Computed values

compound, symmetry, case, method, remark, result
ZrTiSn, -, "(001)-oriented slab, about 8 Å thick, orientation given in the ordered crystal's axes, with lead in place of the outermost tin", HSE06, doubtful: this k-mesh is coarse for a metal, vacuum work function 3.52 eV
BaCa3Sn2Sb4, C2, -, v2-sregTM, -, average DOS within approximately ±0.4 eV of the Fermi level 0.393 states/eV per atom
Ni3PtPd3Al, C2/c, -, EAM (force field), -, B_0 160 GPa
Mg2La, #194, "Al_Mg defect (site 1 of 2), 1 out of 24", r2SCAN-L, doubtful: it includes the strain energy of another functional's geometry, substitution energy -0.41 eV